1. SnCdS2 in P63mc, #186, (10-10) slab, 14.1 Å thick film: HISS (remark: doubtful: the cells may differ in a second way, such as a distortion that only some of them made, so their differences needn't come from the stated change) calculated minimum direct energy gap 1.980 eV
2. AlCuZr in P-62m, #189, (10-10) slab, 11.3 Å thick film: HSE (remark: doubtful: it includes the strain energy of another functional's geometry) surface energy γ 2.19 J/m2
3. SrLaAg10 in Pmmm, neutral Ag vacancy (site 2 of 5), 24-atom cell, from the pure elements: r²SCAN formation energy 0.83 eV
4. TlSrO2Br in P21/m, #11, (010) slab, 6.5 Å thick film: PBEsol+D3(BJ) IP 5.37 eV
5. Hf4Zr2AlAs2 in Amm2: LAK (remark: doubtful: it includes the strain energy of another functional's geometry) energy relative to the composition-weighted average of Zr6AlAs2 and Hf6AlAs2 in their P-62m forms 37.69 meV per atom
6. MoTaS2Se2 in P3m1, #156: HISS N(E) within ~0.4 eV of E_F 0.282 states/eV per atom
7. Au7Pd in Fm-3m, #225, Ag dopant on an Au site (next to 12 Au), with 3.57% silver: LDA (remark: doubtful: the k-mesh, or the interpolation on it, may be too coarse) N(E) within ~0.4 eV of E_F 0.294 states/eV per atom
8. In2Ti2O7 in C2/m, (110) surface, 15.6 Å film: HSE surface energy γ 0.95 J/m2